With GGA-PBEsol, we obtain for the orthorhombic SnNiCu<sub>2</sub>(100) surface (space group Pmmn, #59) (film thickness 4.3 Å) a DOS within ~0.2 eV of E<sub>F</sub> of 0.686 states/eV per atom.
With PBE+D3(BJ), we obtain for a (10-11) film of Sb (about 11 Å thick) (remark: doubtful: a label or description may not fit the structure that was computed) a DOS within ~0.2 eV of E<sub>F</sub> of 0.139 states/eV per atom.
Calculations on the tetragonal Nb<sub>2</sub>ZrCN<sub>2</sub>(001) surface (space group I4/mmm, #139) (film thickness 20.0 Å) with GGA-PBEsol yield a DOS within ~0.2 eV of E<sub>F</sub> of 0.347 states/eV per atom.
Calculations on a (110) film of WSi2 (about 11 Å thick, with Ta for the outermost W) with GGA-PBE yield a DOS within ~0.2 eV of E<sub>F</sub> of 0.534 states/eV per atom.
Calculations on the (010) surface of TiIrSi2 (space group Pmc21) (4.6 Å film) with GGA-PBEsol yield a DOS within ~0.2 eV of E<sub>F</sub> of 0.739 states/eV per atom.
With DFT-LDA, we obtain for the (11-20) surface of TiAlO3 (space group R3c) (4.9 Å film) a DOS within ~0.2 eV of E<sub>F</sub> of 0.344 states/eV per atom, a spin polarization near E<sub>F</sub> of 81.33 % and a maximum spin magnetic moment on a single atom of 0.733 μB.
Calculations on orthorhombic ordered PtGe<sub>0.5</sub>Si<sub>0.5</sub> (space group Pmn2<sub>1</sub>, #31) with GGA-PBEsol yield a DOS within ~0.2 eV of E<sub>F</sub> of 0.236 states/eV per atom.
Calculations on the hexagonal WV<sub>2</sub>C<sub>3</sub>(10-10) surface (space group P-62c, #190) (film thickness 8.5 Å) with GGA-PBEsol yield a DOS within ~0.2 eV of E<sub>F</sub> of 0.514 states/eV per atom.
Calculations on face-centered cubic indium metal with r2SCAN+D4 yield a DOS within ~0.2 eV of E<sub>F</sub> of 0.415 states/eV per atom and an average electron speed at the Fermi level of 15.57 10⁵ m/s.
Calculations on the orthorhombic Co<sub>3</sub>Ir<sub>2</sub>(001) surface (space group Immm, #71) (film thickness 12.9 Å) with r2SCAN meta-GGA yield a DOS within ~0.2 eV of E<sub>F</sub> of 1.125 states/eV per atom, a spin polarization near E<sub>F</sub> of -38.56 % and a maximum spin magnetic moment on a single atom of 2.081 μB.
With r2SCAN meta-GGA, we obtain for the orthorhombic CuCoSi<sub>2</sub>(010) surface (space group Pmc2<sub>1</sub>, #26) (film thickness 16.9 Å) a DOS within ~0.2 eV of E<sub>F</sub> of 0.397 states/eV per atom.
Calculations on the (110) surface of cubic NbC (niobium(IV) carbide) (space group F-43m, #216) (film thickness 6.8 Å) with GGA-PBE yield a DOS within ~0.2 eV of E<sub>F</sub> of 0.320 states/eV per atom.
Calculations on the monoclinic ordered In<sub>0.5</sub>Ga<sub>0.5</sub>Sb(010) surface (space group Cm, #8) (film thickness 8.7 Å) with GGA-PBE (remark: doubtful) yield a DOS within ~0.2 eV of E<sub>F</sub> of 0.330 states/eV per atom.
With LDA (VWN), we obtain for tetragonal Cu<sub>2</sub>As (space group P4/nmm, #129) a DOS within ~0.2 eV of E<sub>F</sub> of 0.360 states/eV per atom.
With GGA-PBE, we obtain for a (110) slab of CuAu (film thickness ~10 Å) (remark: doubtful) a DOS within ~0.2 eV of E<sub>F</sub> of 0.366 states/eV per atom.
With GGA-PBEsol, we obtain for the orthorhombic Cu<sub>3</sub>Ni<sub>2</sub>(001) surface (space group Immm, #71) (film thickness 6.3 Å) a DOS within ~0.2 eV of E<sub>F</sub> of 1.241 states/eV per atom and a maximum spin magnetic moment on a single atom of 0.408 μB.
With DFT-LDA, we obtain for ZrGeSb (space group P4/nmm) a DOS within ~0.2 eV of E<sub>F</sub> of 0.339 states/eV per atom.
With GGA-PBE, we obtain for rhombohedral GaInNSb (space group R3m, #160) a DOS within ~0.2 eV of E<sub>F</sub> of 0.226 states/eV per atom.
With r2SCAN+SOC, we obtain for a sheet of WMoTe4 (space group Pmn21) (2 layers) a DOS within ~0.2 eV of E<sub>F</sub> of 0.176 states/eV per atom.
With RPBE, we obtain for the (100) surface of tetragonal Au (gold) (space group I4/mmm, #139) (film thickness 11.9 Å) a DOS within ~0.2 eV of E<sub>F</sub> of 0.299 states/eV per atom.
Calculations on the (10-10) surface of NiAs-type CrTe (space group P63/mmc) (3.5 Å film) with revPBE yield a DOS within ~0.2 eV of E<sub>F</sub> of 0.312 states/eV per atom, a spin polarization near E<sub>F</sub> of 86.70 % and a maximum spin magnetic moment on a single atom of 4.182 μB.
Calculations on the (001) surface of LiZn (space group Fd-3m) (8.9 Å film) with DFT-LDA yield a DOS within ~0.2 eV of E<sub>F</sub> of 0.386 states/eV per atom.
With DFT-LDA, we obtain for NbSeTe (space group P-3m1) a DOS within ~0.2 eV of E<sub>F</sub> of 1.004 states/eV per atom.
With PBEsol+D3(BJ), we obtain for In2NAs (space group P3m1) a DOS within ~0.2 eV of E<sub>F</sub> of 0.192 states/eV per atom and an average electron speed at the Fermi level of 3.865 10⁵ m/s.
With GGA-PBE, we obtain for eta carbide (Fe<sub>2</sub>C) a DOS within ~0.2 eV of E<sub>F</sub> of 0.772 states/eV per atom, a spin polarization near E<sub>F</sub> of -52.89 % and a maximum spin magnetic moment on a single atom of 1.609 μB.
With revPBE, we obtain for the fluorite-type In<sub>2</sub>Pt(111) surface (film thickness 11.2 Å) (remark: doubtful: the k-mesh, or the interpolation on it, may be too coarse) a DOS within ~0.2 eV of E<sub>F</sub> of 0.570 states/eV per atom.
Calculations on the hcp metallic lead(0001) surface (film thickness 14.6 Å) with GGA-PBE yield a DOS within ~0.2 eV of E<sub>F</sub> of 0.693 states/eV per atom.
Calculations on the (100) surface of rutile WO2 (space group P42/mnm) (12.4 Å film) with r2SCAN+rVV10 yield a DOS within ~0.2 eV of E<sub>F</sub> of 0.320 states/eV per atom.
With r2SCAN+SOC, we obtain for PbSiGe2 (space group P3m1) a DOS within ~0.2 eV of E<sub>F</sub> of 0.124 states/eV per atom.
Calculations on the tetragonal TaP<sub>4</sub>(101) surface (space group P4/mmm, #123) (film thickness 10.8 Å) with LDA (VWN) yield a DOS within ~0.2 eV of E<sub>F</sub> of 0.455 states/eV per atom.
Calculations on the tetragonal In<sub>4</sub>K(100) surface (space group I4/mmm, #139) (film thickness 9.9 Å) with r2SCAN+D3(BJ) yield a DOS within ~0.2 eV of E<sub>F</sub> of 0.527 states/eV per atom.
Calculations on rhombohedral MoNaSO (space group R3m, #160) with optB86b-vdW yield a DOS within ~0.2 eV of E<sub>F</sub> of 0.398 states/eV per atom and an average electron speed at the Fermi level of 4.468 10⁵ m/s.